r2SCAN meta-GGA run on Al3Ag7 (C2/m) finished: n(Ag 4d) per atom summed over filled states = 9.8, E_F-referenced center of mass of the occupied Ag 4d partial DOS = -5.45 eV, n(Al 3p) per atom summed over filled states = 2.6, E_F-referenced center of mass of the occupied Al 3p partial DOS = -3.65 eV
r2SCAN meta-GGA run on NaGaCl2F2 (Cmcm) finished: n(F 2p) per atom summed over filled states = 5.6, occupied F 2p band center relative to the valence band maximum = -2.98 eV
r2SCAN meta-GGA run on ZnCdS2 (I-42d) finished: n(Cd 4d) per atom summed over filled states = 10, occupied Cd 4d band center relative to the valence band maximum = -7.68 eV, n(Zn 3d) per atom summed over filled states = 10, occupied Zn 3d band center relative to the valence band maximum = -5.99 eV, n(S 3p) per atom summed over filled states = 5.2, occupied S 3p band center relative to the valence band maximum = -2.27 eV
r2SCAN meta-GGA run on ThCr2Si2-type Co2SmP2 finished: n(Sm 5d) per atom summed over filled states = 2.4, n(Co 3d) per atom summed over filled states = 8.0, E_F-referenced center of mass of the occupied Co 3d partial DOS = -2.24 eV, n(P 3p) per atom summed over filled states = 3.6, E_F-referenced center of mass of the occupied P 3p partial DOS = -4.97 eV
r2SCAN+rVV10 run on InCs3O3 (C2/m) finished: n(O 2p) per atom summed over filled states = 5.2, occupied O 2p band center relative to the valence band maximum = -0.81 eV
r2SCAN meta-GGA run on CuPd4Ca2Sb3 (P-4m2) finished: n(Pd 4d) per atom summed over filled states = 9.4, E_F-referenced center of mass of the occupied Pd 4d partial DOS = -3.35 eV, n(Cu 3d) per atom summed over filled states = 9.8, E_F-referenced center of mass of the occupied Cu 3d partial DOS = -2.28 eV, n(Sb 5s) per atom summed over filled states = 1.6, E_F-referenced center of mass of the occupied Sb 5s partial DOS = -9.95 eV
r2SCAN meta-GGA run on Mg5Y2 (Ibam) finished: n(Y 4d) per atom summed over filled states = 2.4, E_F-referenced center of mass of the occupied Y 4d partial DOS = -1.05 eV
r2SCAN meta-GGA run on AlRb3F6 (C2/m) finished: n(Rb 4p) per atom summed over filled states = 6.0, occupied Rb 4p band center relative to the valence band maximum = -7.16 eV, n(Al 3p) per atom summed over filled states = 0.5, occupied Al 3p band center relative to the valence band maximum = -2.46 eV, n(F 2p) per atom summed over filled states = 5.8, occupied F 2p band center relative to the valence band maximum = -1.18 eV
r2SCAN meta-GGA run on AlAuPdSc (F-43m) finished: n(Sc 3d) per atom summed over filled states = 1.9, E_F-referenced center of mass of the occupied Sc 3d partial DOS = -2.79 eV, n(Pd 4d) per atom summed over filled states = 9.4, E_F-referenced center of mass of the occupied Pd 4d partial DOS = -3.43 eV, n(Au 5d) per atom summed over filled states = 9.5, E_F-referenced center of mass of the occupied Au 5d partial DOS = -5.59 eV
r2SCAN+rVV10 run on PtCr2O8 (C2/m) finished: n(Pt 5d) per atom summed over filled states = 7.4, occupied Pt 5d band center relative to the valence band maximum = -4.26 eV, n(Cr 3d) per atom summed over filled states = 3.9, occupied Cr 3d band center relative to the valence band maximum = -4.43 eV, n(O 2p) per atom summed over filled states = 4.6, occupied O 2p band center relative to the valence band maximum = -3.39 eV
r2SCAN meta-GGA run on PdNi3Zr2HfAs4 (Pm) finished: n(Pd 4d) per atom summed over filled states = 9.2, E_F-referenced center of mass of the occupied Pd 4d partial DOS = -3.79 eV, n(As 4s) per atom summed over filled states = 1.5, E_F-referenced center of mass of the occupied As 4s partial DOS = -12.23 eV, n(As 4p) per atom summed over filled states = 3.8, E_F-referenced center of mass of the occupied As 4p partial DOS = -4.38 eV
r2SCAN meta-GGA run on Ga2Y3Si2 (C2/m) finished: n(Si 3p) per atom summed over filled states = 3.0, E_F-referenced center of mass of the occupied Si 3p partial DOS = -2.76 eV
r2SCAN+rVV10 run on C19H21NO3 (P1) finished: n(N 2p) per atom summed over filled states = 3.4, occupied N 2p band center relative to the valence band maximum = -5.12 eV
r2SCAN meta-GGA run on Ag8Te2S (C2/m) finished: n(S 3p) per atom summed over filled states = 4.9, E_F-referenced center of mass of the occupied S 3p partial DOS = -3.42 eV
r2SCAN+rVV10 run on C2H12Cl6N6Sn (C2/c) finished: n(N 2p) per atom summed over filled states = 4.2, occupied N 2p band center relative to the valence band maximum = -4.87 eV, n(H 1s) per atom summed over filled states = 0.5, occupied H 1s band center relative to the valence band maximum = -7.11 eV, n(Cl 3p) per atom summed over filled states = 5.5, occupied Cl 3p band center relative to the valence band maximum = -1.47 eV
r2SCAN+U+rVV10 run on CuRb3Br5 (I422) finished: n(Rb 4p) per atom summed over filled states = 6.0, occupied Rb 4p band center relative to the valence band maximum = -9.25 eV, n(Cu 3d) per atom summed over filled states = 9.4, occupied Cu 3d band center relative to the valence band maximum = -3.43 eV, n(Br 4p) per atom summed over filled states = 5.7, occupied Br 4p band center relative to the valence band maximum = -1.22 eV
r2SCAN meta-GGA run on SnGa2CaO6 (R3) finished: n(Sn 5p) per atom summed over filled states = 0.9, occupied Sn 5p band center relative to the valence band maximum = -3.25 eV, n(O 2p) per atom summed over filled states = 5.0, occupied O 2p band center relative to the valence band maximum = -1.88 eV
r2SCAN meta-GGA run on Pt3ScSr2Ge4 (P-4m2) finished: n(Sc 3d) per atom summed over filled states = 1.8, E_F-referenced center of mass of the occupied Sc 3d partial DOS = -1.68 eV, n(Pt 5d) per atom summed over filled states = 9.0, E_F-referenced center of mass of the occupied Pt 5d partial DOS = -3.58 eV, n(Ge 4s) per atom summed over filled states = 1.5, E_F-referenced center of mass of the occupied Ge 4s partial DOS = -8.60 eV
r2SCAN+rVV10 run on C13H22SSi2 (P-1) finished: n(Si 3p) per atom summed over filled states = 1.9, n(C 2p) per atom summed over filled states = 3.4, occupied C 2p band center relative to the valence band maximum = -4.59 eV, n(H 1s) per atom summed over filled states = 0.6, occupied H 1s band center relative to the valence band maximum = -4.93 eV, n(S 3p) per atom summed over filled states = 4.0
r2SCAN+U run on Mn3YSr2O8 (P4/mmm) finished: n(Y 4d) per atom summed over filled states = 1.2, E_F-referenced center of mass of the occupied Y 4d partial DOS = -4.75 eV, n(Mn 3d) per atom summed over filled states = 5.0, E_F-referenced center of mass of the occupied Mn 3d partial DOS = -4.31 eV, n(O 2p) per atom summed over filled states = 5.1, E_F-referenced center of mass of the occupied O 2p partial DOS = -3.85 eV
r2SCAN meta-GGA run on Pt2Pd4La3Si6 (P4mm) finished: n(La 5d) per atom summed over filled states = 2.2, E_F-referenced center of mass of the occupied La 5d partial DOS = -2.75 eV, n(La 4f) per atom summed over filled states = 0.2, E_F-referenced center of mass of the occupied La 4f partial DOS = -2.22 eV, n(Pd 4d) per atom summed over filled states = 9.2, E_F-referenced center of mass of the occupied Pd 4d partial DOS = -3.84 eV
r2SCAN meta-GGA run on ZnLa2Si (Imm2) finished: n(La 5d) per atom summed over filled states = 2.5, E_F-referenced center of mass of the occupied La 5d partial DOS = -1.69 eV, n(La 4f) per atom summed over filled states = 0.2, E_F-referenced center of mass of the occupied La 4f partial DOS = -1.20 eV, n(Zn 3d) per atom summed over filled states = 9.9, E_F-referenced center of mass of the occupied Zn 3d partial DOS = -7.14 eV
r2SCAN meta-GGA run on PdGe4 (Ccce) finished: n(Pd 4d) per atom summed over filled states = 9.1, E_F-referenced center of mass of the occupied Pd 4d partial DOS = -4.20 eV, n(Ge 4s) per atom summed over filled states = 1.5, E_F-referenced center of mass of the occupied Ge 4s partial DOS = -8.04 eV, n(Ge 4p) per atom summed over filled states = 2.5, E_F-referenced center of mass of the occupied Ge 4p partial DOS = -3.72 eV
r2SCAN meta-GGA run on Ni3Co2 (C2/m) finished: n(Co 3d) per atom summed over filled states = 7.7, E_F-referenced center of mass of the occupied Co 3d partial DOS = -2.99 eV, n(Ni 3d) per atom summed over filled states = 8.8, E_F-referenced center of mass of the occupied Ni 3d partial DOS = -2.32 eV